Q: What does HISS give for a neutral Sb-on-Ni antisite defect (Sb$_\text{Ni}$) (site 4 of 4) in Ni$_9$Si$_2$Sb in P4/mmm, tetragonal (48-atom supercell)?
A: The N(E) within ~0.4 eV of E$_F$ is 0.366 states/eV per atom.

Task: estimate the SCAN result for the (110) face of antifluorite dimagnesium carbide (3.8-Å-thick slab).
Answer: calculated bandgap 0.0 eV

Q: What does PBEsol give for a neutral Ir vacancy defect (Vac$_\text{Ir}$) in NbRuIr$_2$ in P4/mmm, tetragonal (32-atom simulation cell, with respect to the elemental phases)?
A: The formation energy is 3.6 eV.

Task: estimate the v2-sregTM result for Nb substituting for Se in beta-GaSe in P63/mmc (1 in 16).
Answer: net spin magnetization integrated over the cell 0.995 μ_B and maximum atom-resolved spin moment 0.683 μ_B